{"compound": "W3MoO12", "space_group": "I4mm", "system": "+2.4% uniaxial strain along [100], other dimensions held", "method": "HSE06", "remark": "doubtful", "optical extinction coefficient at a wavelength of 589 nm": 0.022}